First-principles data

r2SCAN meta-GGA gives Mg2Pt4AlSi3 [P-4m2] a principal EFG component V_zz at the Mg site of 1.38 ×10²¹ V/m², an asymmetry parameter of the electric field gradient at Mg of 0.28, a Mg quadrupolar coupling magnitude of 6.63 MHz, a highest-frequency Mg NQR line of 1.96 MHz, a principal EFG component V_zz at the Al site of -1.19 ×10²¹ V/m² and an asymmetry parameter of the electric field gradient at Al of 0.00.
r2SCAN meta-GGA gives Ta4WIr5 [P4/mmm] a modulus of rigidity of 131 GPa, a Young's modulus of elasticity of 345 GPa, a ν of 0.31, a volumetric mass density of 19.9 g/cm³, a bulk modulus of 308 GPa and an elastic anisotropy index Aᵁ of 0.80.
r2SCAN+U gives Na3Ni2RuO6 [C2/m] a theoretical band gap E_g of 0.93 eV.
r2SCAN+U+rVV10 gives Rb2WBr2Cl4 [I4/mmm] a principal EFG component V_zz at the Rb site of 1.75 ×10²¹ V/m², an asymmetry parameter of the electric field gradient at Rb of 0.00, a Rb quadrupolar coupling magnitude of 5.63 MHz, a highest-frequency Rb NQR line of 2.82 MHz, a principal EFG component V_zz at the W site of -21.3 ×10²¹ V/m² and an asymmetry parameter of the electric field gradient at W of 0.00.
r2SCAN meta-GGA predicts that PtAu2Zn7 [P3m1] has a nearest-neighbour bond length d(Pt–Zn) of 2.49 angstrom, a nearest-neighbour bond length d(Au–Zn) of 2.54 angstrom and a distance between nearest zinc atoms of 2.59 angstrom.
r2SCAN+rVV10 predicts that C14H2F10N2 [P21/c] has a conduction-band density-of-states effective mass of 4.9 m₀, an effective density of states for electrons at room temperature of 2.7e+20 per cm³, a ΔE to next CB of 0.00 eV, a m_h* of 21 m₀, a hole density-of-states effective mass of 14 m₀ and an effective density of states in the valence band at room temperature of 1.2e+21 per cm³.
r2SCAN+rVV10 gives Ta3TeI7 [P63mc] a modulus of rigidity of 18.3 GPa, a Young's modulus of elasticity of 45.5 GPa, a ν of 0.24, a volumetric mass density of 7.34 g/cm³, a bulk modulus of 24.6 GPa and an elastic anisotropy index Aᵁ of 3.7.
r2SCAN meta-GGA gives TlIn2NpO8 [Cmmm] a theoretical minimum vertical band gap in the presence of SOC of 0.65 eV.
r2SCAN meta-GGA predicts that CoInSn3 [C2/m] has a DOS at the Fermi level (SOC included) of 0.41 per eV per atom.
r2SCAN meta-GGA gives Al2TiO5 [Cmc21] a B_0 of 211 GPa.
r2SCAN meta-GGA gives Zr4PdSn [P4/mcc] a density of states at the Fermi energy of 0.97 per eV per atom.
r2SCAN meta-GGA gives Ba3HfF10 [Cmcm] a ΔE(VB1–VB2) of 0.00 eV.